Relaxed structures from a DFT study of an O vacancy near the interface of SiO2 on the polar faces of 4H-SiC (model 3)

They can include metastable forms and reference structures, such as a clean host or a free molecule. Learned potentials proposed many of the starting structures, and made any amorphous part.

A periodic cell (C91H8O61Si119, charge -2), relaxed in r2SCAN:
279
Lattice="11.0972 0 0 -0.4268 11.089 0 -0.2774 0.1456 26.3739" pbc="T T T"
C 4.122 4.509 0.62
C 3.275 7.493 0.577
C 0.042 0.062 0.734
C 8.034 0.801 0.652
C 5.027 1.535 0.687
C 1.96 2.192 0.74
C 10.13 3.022 0.711
C 7.128 3.775 0.661
C 1.156 5.231 0.733
C 6.313 6.719 0.749
C 5.509 9.659 0.664
C 9.297 5.976 0.772
C 0.334 8.182 0.775
C 8.512 8.992 0.802
C 2.416 10.419 0.831
Si 3.716 2.762 1.227
Si 9.774 1.27 1.254
Si 6.738 2.036 1.29
Si 0.728 3.507 1.318
Si 8.845 4.25 1.298
Si 5.848 4.992 1.297
Si 2.866 5.753 1.259
Si -0.104 6.465 1.348
Si 8.029 7.214 1.324
Si 5.01 7.952 1.281
Si 7.175 10.195 1.347
Si 4.19 10.892 1.268
Si 2.032 8.663 1.357
Si 10.23 9.456 1.387
Si 1.625 0.552 1.604
C 9.731 1.282 3.183
C 6.728 2.027 3.183
C 3.723 2.765 3.156
C 0.748 3.504 3.214
C 8.855 4.242 3.196
C 5.861 4.987 3.186
C 2.884 5.737 3.171
C -0.097 6.465 3.234
C 8.019 7.222 3.213
C 5.011 7.947 3.183
C 2.04 8.671 3.247
C 7.168 10.169 3.223
C 4.17 10.894 3.186
C 10.179 9.431 3.267
C 1.616 0.549 3.396
Si 6.303 0.303 3.834
Si 8.441 2.514 3.821
Si 5.439 3.261 3.808
Si 2.46 4.006 3.817
Si 10.566 4.741 3.845
Si 7.579 5.481 3.824
Si 4.585 6.222 3.821
Si 6.725 8.438 3.832
Si 3.744 9.173 3.848
Si 3.345 1.052 3.874
Si 0.313 1.798 3.892
Si 1.611 6.95 3.86
Si 9.727 7.702 3.864
Si 0.769 9.891 3.931
Si 8.882 10.658 3.857
C 6.304 0.297 5.726
C 8.44 2.514 5.72
C 5.446 3.257 5.707
C 2.464 4.002 5.72
C 10.574 4.742 5.739
C 7.582 5.478 5.719
C 4.59 6.219 5.717
C 6.725 8.43 5.727
C 3.743 9.175 5.742
C 8.872 10.65 5.749
C 3.332 1.047 5.759
C 0.323 1.79 5.771
C 1.613 6.953 5.751
C 9.723 7.697 5.755
C 0.763 9.903 5.803
Si 6.727 2.023 6.342
Si 8.867 4.245 6.349
Si 5.869 4.985 6.34
Si 1.613 0.555 6.397
Si 9.716 1.287 6.375
Si 3.745 2.775 6.361
Si 0.76 3.516 6.377
Si 2.89 5.722 6.368
Si -0.093 6.466 6.381
Si 8.011 7.202 6.359
Si 5.018 7.938 6.363
Si 2.043 8.671 6.402
Si 10.146 9.417 6.404
Si 7.16 10.151 6.362
Si 4.175 10.895 6.375
C 9.719 1.28 8.246
C 6.726 2.017 8.221
C 3.738 2.771 8.238
C 8.875 4.246 8.227
C 5.867 4.983 8.222
C 8.017 7.201 8.238
C 5.015 7.932 8.246
C 7.16 10.141 8.244
C 1.608 0.554 8.284
C 0.764 3.513 8.261
C 2.886 5.722 8.253
C -0.087 6.473 8.267
C 2.039 8.674 8.285
C 10.148 9.418 8.289
C 4.167 10.89 8.251
Si 7.16 3.751 8.833
Si 10.991 0.056 8.927
Si 8.013 0.781 8.861
Si 5.008 1.534 8.869
Si 2.044 2.283 8.915
Si 10.151 3.001 8.874
Si 4.157 4.487 8.884
Si 1.184 5.237 8.911
Si 9.303 5.977 8.878
Si 6.312 6.71 8.863
Si 3.31 7.437 8.918
Si 0.333 8.194 8.943
Si 8.445 8.914 8.915
Si 5.448 9.656 8.881
Si 2.461 10.401 8.912
C 8.009 0.767 10.73
C 4.998 1.531 10.745
C 10.153 2.99 10.748
C 7.165 3.751 10.691
C 6.32 6.709 10.735
C -0.114 0.061 10.826
C 2.048 2.288 10.811
C 4.149 4.486 10.769
C 1.179 5.239 10.804
C 9.321 5.979 10.758
C 3.302 7.43 10.816
C 8.453 8.901 10.817
C 5.445 9.647 10.759
C 2.457 10.405 10.795
C 0.338 8.206 10.853
Si 6.724 2.017 11.286
Si 8.884 4.242 11.314
Si 5.876 4.982 11.308
Si 1.607 0.559 11.439
Si 9.676 1.289 11.437
Si 0.746 3.511 11.42
Si 8.026 7.156 11.434
Si 5.025 7.914 11.39
Si 7.156 10.134 11.389
Si 4.17 10.889 11.396
Si 3.763 2.774 11.473
Si 2.877 5.7 11.476
Si -0.082 6.475 11.467
Si 2.053 8.698 11.492
Si 10.147 9.434 11.514
C 6.72 1.995 13.09
C 8.91 4.252 13.131
C 5.859 4.985 13.12
C 1.604 0.59 13.291
C 0.717 3.516 13.29
C 5.033 7.877 13.254
C 7.141 10.11 13.258
C 4.19 10.882 13.266
C 9.625 1.302 13.361
C 3.797 2.776 13.426
C 2.87 5.677 13.42
C -0.059 6.483 13.379
C 8.031 7.106 13.352
C 2.085 8.724 13.4
C 10.146 9.455 13.445
Si 6.316 0.329 13.774
Si 6.744 8.349 13.842
Si 0.265 1.786 13.871
Si 8.289 2.65 13.863
Si 5.642 3.294 13.886
Si 10.524 4.75 13.899
Si 7.54 5.262 13.88
Si 4.631 6.138 13.867
Si 3.342 1.016 13.956
Si 2.402 3.908 14.049
Si 1.66 7.008 14.024
Si 9.721 7.689 14.005
Si 3.852 9.163 13.958
Si 8.787 10.658 14
Si 0.801 10.005 14.093
C 7.161 3.727 15.105
O 6.454 0.558 15.384
O 3.384 0.863 15.536
O 0.137 1.881 15.473
O 10.203 4.798 15.519
O 4.838 5.922 15.477
H 9.7 7.658 15.486
O 6.724 8.237 15.464
O 1.806 7.22 15.642
O 4.263 9.114 15.57
O 8.457 10.684 15.629
O 2.097 3.639 15.665
O 0.94 10.239 15.675
H 7.163 3.72 16.191
Si 5.564 8.733 16.494
Si 7.112 11.107 16.456
Si 1.131 2.574 16.559
Si 2.163 11.054 16.824
Si 10.566 4.846 17.104
Si 4.685 6.042 17.081
Si 1.847 6.836 17.22
O 6.322 9.938 17.269
O 1.825 1.419 17.384
O 0.574 5.93 17.434
O 7.893 1.211 17.466
O 0.112 3.428 17.512
O 3.15 5.934 17.5
O 5.247 7.511 17.497
O 5.447 4.834 17.811
O 9.363 5.409 18.046
O 1.786 7.946 18.37
Si 7.567 1.656 18.969
O 6.953 3.147 19.028
Si 5.654 4.093 19.239
Si 9.642 6.239 19.446
O 10.529 7.597 19.439
O 6.558 0.616 19.694
O 4.389 3.213 19.708
Si 0.909 8.287 19.705
O 8.974 1.652 19.779
O 0.985 9.865 19.942
O 8.171 6.66 19.962
O 3.649 9.632 20.137
O 2.939 0.992 20.206
O 5.967 5.24 20.338
O 10.396 5.145 20.403
O 5.88 7.914 20.454
Si 6.758 6.594 20.736
Si 3.803 2.173 20.838
Si 2.269 10.522 20.907
O 1.449 7.576 21.099
Si 4.734 8.926 21.074
Si 6.27 0.554 21.302
Si 9.033 1.684 21.385
O 5.075 1.564 21.667
O 5.614 10.121 21.801
O 2.995 3.059 21.934
O 9.37 3.174 21.877
Si 10.336 4.464 21.857
O 10.14 0.674 21.987
O 7.612 1.181 21.992
O 3.959 7.956 22.132
O 2.752 5.674 22.157
O 7.124 6.447 22.325
Si 2.503 7.276 22.28
O 0.664 4.087 22.492
Si 2.264 4.247 22.699
O 9.63 5.527 22.837
O 8.747 9.646 23.242
Si 8.229 6.026 23.406
Si 9.514 11.066 23.414
O 2.023 7.59 23.86
O -0.131 11.017 24.113
O 2.62 4.237 24.31
O 8.666 7.292 24.301
Si 8.068 8.758 24.406
O 9.042 0.828 24.457
O 7.659 4.988 24.487
O 6.463 8.645 24.533
O 5.219 4.066 24.628
O 7.188 2.465 24.651
O 3.964 9.122 24.694
O 5.954 11.136 24.668
O 4.11 6.407 24.783
Si 3.177 7.733 25.021
Si 3.892 4.83 25.126
Si 7.605 1.011 25.164
Si 6.724 3.89 25.177
Si 5.384 9.698 25.174
Si 0.833 0.395 25.542
O 1.37 1.97 25.697
O 8.564 9.444 25.782
O 1.752 10.551 25.783
H 4.75 1.663 25.962
H 9.889 3.188 25.986
H 0.835 5.37 26.008
H 6.054 6.859 26.028
H 9.052 6.142 26.056
H 0.06 8.339 26.051

A periodic cell (C91H8O61Si119, charge +1, net moment 1 μB), relaxed in r2SCAN:
279
Lattice="11.0972 0 0 -0.4268 11.089 0 -0.2774 0.1456 26.3739" pbc="T T T"
C 4.101 4.498 0.58
C 3.262 7.49 0.562
C 0.027 0.05 0.746
C 8.02 0.791 0.666
C 5.018 1.528 0.696
C 1.952 2.174 0.744
C 10.12 3.009 0.728
C 7.121 3.767 0.663
C 1.143 5.216 0.74
C 6.3 6.71 0.75
C 5.497 9.65 0.666
C 9.286 5.965 0.784
C 0.322 8.17 0.787
C 8.5 8.982 0.813
C 2.408 10.418 0.831
Si 3.709 2.76 1.231
Si 9.754 1.262 1.276
Si 6.728 2.032 1.304
Si 0.709 3.499 1.343
Si 8.832 4.242 1.315
Si 5.833 4.983 1.289
Si 2.855 5.743 1.253
Si 8.015 7.203 1.337
Si 4.999 7.944 1.286
Si 4.184 10.888 1.283
Si -0.12 6.453 1.365
Si 2.017 8.652 1.367
Si 10.214 9.442 1.407
Si 7.162 10.186 1.363
Si 1.602 0.539 1.628
C 9.724 1.27 3.203
C 6.721 2.018 3.198
C 3.716 2.758 3.163
C 0.742 3.491 3.231
C 8.848 4.231 3.213
C 5.85 4.976 3.187
C 2.878 5.728 3.172
C 8.01 7.211 3.227
C 5.002 7.937 3.191
C 7.16 10.158 3.239
C 4.163 10.885 3.2
C -0.103 6.453 3.251
C 2.035 8.663 3.256
C 10.172 9.42 3.285
C 1.608 0.537 3.414
Si 8.431 2.504 3.841
Si 5.431 3.253 3.822
Si 2.455 3.999 3.832
Si 7.567 5.47 3.837
Si 4.577 6.212 3.83
Si 6.715 8.427 3.849
Si 6.296 0.294 3.852
Si 3.34 1.044 3.89
Si 0.302 1.787 3.916
Si 10.556 4.732 3.865
Si 1.605 6.939 3.873
Si 9.717 7.69 3.884
Si 3.739 9.164 3.863
Si 8.871 10.646 3.879
Si 0.761 9.879 3.953
C 6.3 0.284 5.748
C 8.437 2.502 5.743
C 5.441 3.247 5.725
C 2.462 3.992 5.74
C 7.576 5.466 5.738
C 4.586 6.208 5.732
C 6.72 8.418 5.747
C 3.329 1.036 5.779
C 0.321 1.777 5.796
C 10.572 4.729 5.761
C 1.612 6.942 5.769
C 9.719 7.685 5.777
C 3.739 9.164 5.762
C 0.761 9.891 5.827
C 8.868 10.637 5.773
Si 1.613 0.542 6.422
Si 9.714 1.273 6.399
Si 6.724 2.011 6.362
Si 3.742 2.763 6.383
Si 0.76 3.503 6.4
Si 8.864 4.232 6.368
Si 5.866 4.974 6.361
Si 2.89 5.711 6.388
Si -0.093 6.455 6.402
Si 8.007 7.19 6.38
Si 5.015 7.925 6.383
Si 2.044 8.659 6.425
Si 10.145 9.404 6.428
Si 7.156 10.137 6.384
Si 4.172 10.883 6.397
C 6.723 2.006 8.247
C 5.865 4.973 8.25
C 1.61 0.54 8.318
C 9.722 1.266 8.276
C 3.737 2.758 8.268
C 0.767 3.499 8.291
C 8.876 4.235 8.251
C 2.888 5.711 8.282
C -0.086 6.462 8.293
C 8.017 7.19 8.265
C 5.013 7.921 8.275
C 2.04 8.662 8.316
C 10.15 9.407 8.32
C 7.16 10.127 8.274
C 4.165 10.879 8.281
Si 8.014 0.767 8.884
Si 5.008 1.521 8.897
Si 2.047 2.265 8.949
Si 10.153 2.989 8.897
Si 7.161 3.739 8.855
Si 4.158 4.471 8.912
Si 1.187 5.224 8.935
Si 9.305 5.965 8.9
Si 6.312 6.698 8.889
Si 3.312 7.424 8.946
Si 8.45 8.901 8.944
Si 5.449 9.644 8.908
Si 2.463 10.387 8.946
Si 0.336 8.182 8.97
Si 10.571 11.132 8.96
C 7.168 3.74 10.717
C 8.011 0.755 10.755
C 5 1.518 10.783
C 10.156 2.977 10.776
C 4.151 4.468 10.809
C 1.182 5.224 10.834
C 9.323 5.969 10.784
C 6.322 6.701 10.768
C 5.447 9.638 10.794
C 2.461 10.39 10.843
C 2.053 2.268 10.862
C 3.304 7.417 10.858
C 0.344 8.195 10.891
C 8.465 8.891 10.858
C -0.529 11.139 10.875
Si 6.728 2.009 11.312
Si 8.885 4.234 11.337
Si 5.879 4.971 11.336
Si 0.746 3.499 11.447
Si 5.027 7.908 11.421
Si 7.161 10.126 11.415
Si 4.174 10.879 11.433
Si 1.617 0.541 11.497
Si 9.674 1.28 11.459
Si 3.767 2.757 11.515
Si 2.877 5.684 11.505
Si -0.082 6.464 11.489
Si 8.028 7.145 11.464
Si 2.056 8.683 11.533
Si 10.16 9.424 11.557
C 6.728 1.986 13.119
C 8.918 4.241 13.157
C 5.866 4.972 13.151
C 0.721 3.498 13.325
C 5.039 7.873 13.294
C 7.154 10.099 13.285
C 4.199 10.869 13.319
C 1.625 0.567 13.391
C 9.625 1.286 13.379
C -0.053 6.472 13.402
C 8.038 7.097 13.39
C 3.805 2.754 13.512
C 2.876 5.655 13.458
C 2.094 8.705 13.472
C 10.173 9.446 13.525
Si 6.335 0.321 13.8
Si 0.251 1.776 13.889
Si 8.294 2.644 13.891
Si 5.66 3.288 13.931
Si 10.527 4.746 13.916
Si 7.546 5.253 13.913
Si 4.641 6.131 13.887
Si 6.753 8.344 13.873
Si 3.376 0.994 14.027
Si 3.866 9.148 14.01
Si 8.791 10.649 14.032
Si 2.396 3.895 14.089
Si 1.659 6.972 14.059
Si 9.726 7.667 14.052
Si 0.83 9.974 14.159
C 7.178 3.721 15.139
O 6.455 0.545 15.411
O 0.092 1.835 15.498
O 10.24 4.822 15.542
O 4.863 5.958 15.494
H 9.712 7.621 15.533
O 6.725 8.26 15.498
O 4.237 9.14 15.647
O 3.454 0.768 15.656
O 2.047 3.613 15.718
O 1.77 7.138 15.693
O 8.471 10.672 15.662
O 1.067 10.192 15.813
H 7.189 3.719 16.223
Si 5.578 8.753 16.53
Si 7.128 11.115 16.477
Si 1.012 2.617 16.569
Si 2.453 0.092 16.779
Si 10.524 4.865 17.134
Si 4.74 6.059 17.092
Si 1.881 6.715 17.25
O 6.321 9.965 17.313
O 7.927 1.25 17.44
O 1.719 1.434 17.396
O -0.022 3.396 17.543
O 3.212 5.862 17.526
O 5.233 7.543 17.538
O 0.629 5.811 17.565
O 5.589 4.891 17.778
O 9.316 5.516 17.999
O 1.839 7.875 18.374
Si 7.628 1.714 18.937
O 7.108 3.241 19.023
Si 2.547 10.615 19.14
Si 5.775 4.143 19.195
O 10.488 7.699 19.33
Si 9.598 6.326 19.406
O 6.508 0.757 19.624
O 4.5 3.217 19.555
Si 0.882 8.283 19.639
O 3.82 9.665 19.619
O 1.148 9.896 19.667
O 9.012 1.585 19.765
O 3.107 0.976 19.911
O 8.149 6.759 19.954
O 10.372 5.239 20.345
O 5.99 5.259 20.341
O 5.823 7.915 20.418
Si 3.836 2.224 20.662
Si 6.748 6.631 20.743
Si 4.695 9.005 20.838
O 1.267 7.709 21.12
Si 6.238 0.654 21.231
Si 9.038 1.691 21.371
O 5.002 1.616 21.616
O 2.889 3.109 21.633
O 5.472 10.212 21.61
O 9.393 3.196 21.789
Si 10.318 4.517 21.787
O 7.581 1.224 21.947
O 3.711 8.244 21.867
O 10.118 0.676 22.007
O 2.748 5.766 22.014
Si 2.416 7.347 22.208
O 7.1 6.504 22.329
O 0.669 4.179 22.392
Si 2.274 4.302 22.533
O 9.592 5.549 22.776
O 8.74 9.644 23.253
Si 8.212 6.039 23.4
Si 9.497 11.065 23.437
O 2.029 7.635 23.799
O 2.692 4.217 24.122
O -0.128 11.023 24.112
O 8.668 7.287 24.308
Si 8.063 8.749 24.419
O 9.034 0.827 24.475
O 7.665 4.977 24.465
O 6.457 8.637 24.528
O 5.235 4.072 24.608
O 7.181 2.454 24.653
O 4.073 6.402 24.733
O 3.965 9.117 24.66
O 5.949 11.125 24.661
Si 3.167 7.735 25.001
Si 3.887 4.815 25.064
Si 7.591 1.004 25.18
Si 6.732 3.886 25.176
Si 5.381 9.689 25.177
Si 0.805 0.392 25.561
O 1.369 1.965 25.715
O 8.55 9.438 25.795
O 1.752 10.575 25.794
H 4.749 1.655 25.97
H 9.879 3.176 26.003
H 0.806 5.35 26.014
H 6.046 6.855 26.028
H 9.041 6.128 26.067
H 0.038 8.326 26.062

A periodic cell (C91H8O61Si119, charge +1, net moment 1 μB), relaxed in r2SCAN:
279
Lattice="11.0972 0 0 -0.4268 11.089 0 -0.2774 0.1456 26.3739" pbc="T T T"
C 4.111 4.505 0.596
C 3.265 7.494 0.578
C 0.033 0.057 0.746
C 8.025 0.795 0.668
C 5.023 1.531 0.698
C 10.123 3.016 0.728
C 7.125 3.771 0.668
C 1.146 5.224 0.744
C 5.503 9.652 0.67
C 1.954 2.188 0.753
C 9.291 5.97 0.788
C 6.305 6.715 0.754
C 0.326 8.176 0.792
C 8.505 8.99 0.819
C 2.409 10.414 0.84
Si 3.71 2.757 1.234
Si 9.767 1.267 1.274
Si 6.731 2.033 1.308
Si 0.72 3.501 1.337
Si 8.842 4.245 1.318
Si 5.842 4.987 1.3
Si 2.856 5.746 1.262
Si 8.024 7.208 1.34
Si 5.006 7.946 1.295
Si 4.183 10.889 1.282
Si -0.112 6.458 1.368
Si 2.022 8.662 1.374
Si 10.225 9.45 1.408
Si 7.168 10.19 1.368
Si 1.62 0.548 1.621
C 9.727 1.274 3.201
C 6.724 2.022 3.199
C 3.72 2.761 3.165
C 0.744 3.497 3.231
C 8.851 4.235 3.215
C 5.855 4.979 3.192
C 2.881 5.73 3.177
C 8.013 7.215 3.228
C 5.006 7.94 3.195
C 7.162 10.163 3.241
C 4.166 10.887 3.199
C -0.101 6.457 3.253
C 2.037 8.664 3.262
C 10.174 9.424 3.286
C 1.612 0.541 3.412
Si 6.298 0.297 3.849
Si 8.437 2.507 3.838
Si 5.434 3.254 3.82
Si 2.456 3.999 3.829
Si 7.573 5.473 3.837
Si 4.581 6.214 3.831
Si 6.721 8.43 3.848
Si 3.342 1.046 3.886
Si 0.309 1.79 3.909
Si 10.562 4.733 3.862
Si 1.608 6.941 3.873
Si 9.723 7.693 3.881
Si 3.74 9.167 3.861
Si 0.765 9.883 3.947
Si 8.877 10.65 3.875
C 6.302 0.288 5.747
C 8.438 2.504 5.741
C 5.444 3.249 5.725
C 2.464 3.993 5.738
C 7.579 5.468 5.738
C 4.588 6.21 5.733
C 6.722 8.421 5.746
C 3.331 1.038 5.777
C 0.322 1.78 5.792
C 10.573 4.731 5.76
C 1.613 6.943 5.769
C 9.721 7.687 5.776
C 3.741 9.166 5.761
C 0.763 9.893 5.824
C 8.87 10.64 5.771
Si 1.613 0.545 6.41
Si 9.715 1.277 6.39
Si 6.726 2.015 6.356
Si 3.743 2.766 6.375
Si 0.76 3.505 6.391
Si 8.865 4.235 6.363
Si 5.867 4.976 6.354
Si 2.889 5.712 6.381
Si -0.094 6.456 6.394
Si 8.009 7.192 6.372
Si 5.016 7.928 6.376
Si 2.043 8.661 6.415
Si 10.145 9.407 6.417
Si 7.158 10.141 6.376
Si 4.174 10.886 6.388
C 6.726 2.007 8.245
C 5.868 4.973 8.247
C 1.61 0.541 8.311
C 9.722 1.268 8.272
C 3.739 2.759 8.264
C 0.767 3.499 8.287
C 8.877 4.235 8.25
C 2.888 5.71 8.278
C -0.085 6.461 8.29
C 8.017 7.19 8.262
C 5.015 7.921 8.271
C 2.041 8.662 8.31
C 10.15 9.407 8.314
C 7.162 10.129 8.269
C 4.168 10.879 8.276
Si 7.162 3.741 8.847
Si 8.015 0.77 8.874
Si 5.01 1.523 8.882
Si 2.046 2.268 8.931
Si 10.153 2.99 8.888
Si 4.159 4.474 8.898
Si 1.186 5.224 8.924
Si 9.303 5.965 8.89
Si 6.312 6.699 8.879
Si 3.312 7.424 8.931
Si 8.447 8.902 8.927
Si 5.45 9.644 8.894
Si 2.464 10.388 8.926
Si 10.568 11.134 8.941
Si 0.334 8.182 8.953
C 7.169 3.74 10.717
C 8.013 0.756 10.754
C 5.003 1.517 10.774
C 10.158 2.977 10.776
C 4.153 4.469 10.8
C 1.182 5.221 10.832
C 9.322 5.967 10.781
C 6.321 6.699 10.764
C 3.306 7.414 10.849
C 8.46 8.888 10.848
C 5.45 9.635 10.786
C 2.463 10.387 10.829
C 2.053 2.267 10.851
C 0.342 8.192 10.881
C -0.533 11.137 10.863
Si 6.732 2.007 11.299
Si 8.888 4.231 11.328
Si 5.881 4.968 11.325
Si 9.678 1.279 11.446
Si 0.749 3.495 11.435
Si 8.028 7.142 11.448
Si 5.03 7.905 11.406
Si 7.163 10.124 11.399
Si 4.179 10.873 11.404
Si 1.616 0.536 11.455
Si 3.77 2.758 11.483
Si 2.879 5.681 11.487
Si -0.082 6.459 11.474
Si 2.057 8.676 11.501
Si 10.153 9.418 11.523
C 6.729 1.985 13.114
C 5.864 4.972 13.147
C 8.919 4.242 13.157
C 0.726 3.493 13.331
C 5.036 7.872 13.288
C 7.151 10.099 13.279
C 4.201 10.864 13.299
C 1.622 0.556 13.358
C 9.631 1.288 13.389
C -0.056 6.467 13.398
C 8.033 7.096 13.383
C 3.806 2.756 13.488
C 2.876 5.654 13.456
C 2.091 8.697 13.452
C 10.157 9.439 13.499
Si 6.336 0.321 13.785
Si 3.379 0.995 13.935
Si 0.26 1.77 13.874
Si 8.296 2.643 13.883
Si 5.663 3.286 13.916
Si 10.529 4.74 13.905
Si 7.546 5.253 13.902
Si 4.641 6.129 13.877
Si 6.751 8.343 13.859
Si 1.654 6.966 14.041
Si 9.72 7.66 14.035
Si 3.863 9.144 13.988
Si 8.785 10.648 14.02
Si 2.407 3.894 14.072
Si 0.805 9.948 14.06
C 7.177 3.718 15.134
O 6.438 0.538 15.406
O 0.185 1.783 15.506
O 10.268 4.795 15.547
O 4.849 5.959 15.495
H 9.711 7.626 15.519
O 6.715 8.263 15.49
O 3.424 0.791 15.597
O 4.216 9.145 15.642
O 2.09 3.6 15.728
O 1.761 7.153 15.685
O 8.463 10.672 15.658
O 0.992 10.172 15.765
H 7.186 3.715 16.219
Si 5.566 8.752 16.513
Si 7.113 11.108 16.466
Si 2.325 0.153 16.568
Si 1.051 2.627 16.569
Si 10.543 4.857 17.133
Si 4.729 6.064 17.088
Si 1.874 6.736 17.236
O 6.299 9.963 17.309
O 1.738 1.394 17.431
O 7.907 1.229 17.455
O 3.202 5.89 17.54
O 5.225 7.548 17.536
O 0.028 3.393 17.553
O 0.627 5.831 17.575
O 5.557 4.884 17.788
O 9.331 5.477 18.015
O 1.821 7.917 18.357
Si 7.616 1.696 18.951
O 7.087 3.222 19.025
Si 5.768 4.138 19.198
Si 9.607 6.286 19.42
O 10.487 7.675 19.355
Si 2.526 10.617 19.483
O 4.497 3.204 19.59
Si 0.876 8.246 19.647
O 6.499 0.743 19.66
O 1.098 9.902 19.694
O 9.003 1.58 19.775
O 3.8 9.68 19.774
O 3.045 1.024 20.027
O 8.157 6.719 19.964
O 5.981 5.251 20.346
O 10.41 5.223 20.356
O 5.85 7.905 20.446
Si 3.862 2.274 20.752
Si 6.764 6.602 20.767
Si 4.753 8.974 20.951
O 1.32 7.745 21.125
Si 6.264 0.65 21.274
Si 9.053 1.693 21.383
O 5.004 1.585 21.66
O 2.915 3.136 21.708
O 5.52 10.204 21.672
O 9.399 3.202 21.787
Si 10.329 4.515 21.81
O 3.75 8.213 21.94
O 10.124 0.67 22.008
O 7.592 1.248 21.966
O 2.721 5.77 22.044
O 7.103 6.473 22.344
Si 2.422 7.348 22.264
O 0.669 4.16 22.427
Si 2.265 4.318 22.607
O 9.604 5.571 22.766
O 8.736 9.652 23.255
Si 8.225 6.032 23.423
Si 9.499 11.07 23.455
O 2.011 7.658 23.827
O -0.125 11.032 24.113
O 2.688 4.234 24.176
O 8.666 7.295 24.307
Si 8.056 8.758 24.426
O 9.024 0.852 24.46
O 7.708 4.944 24.465
O 6.449 8.632 24.514
O 5.25 4.125 24.602
O 7.14 2.446 24.654
O 4.055 6.421 24.732
O 3.964 9.125 24.664
O 5.958 11.116 24.655
Si 3.159 7.755 25.041
Si 3.9 4.84 25.103
Si 7.587 1.007 25.191
Si 6.736 3.887 25.19
Si 5.384 9.688 25.19
Si 0.822 0.396 25.568
O 1.365 1.97 25.704
O 8.538 9.452 25.793
O 1.744 10.546 25.786
H 4.752 1.658 25.972
H 9.882 3.182 26.003
H 0.811 5.362 26.019
H 6.048 6.859 26.032
H 9.052 6.13 26.072
H 0.047 8.333 26.068
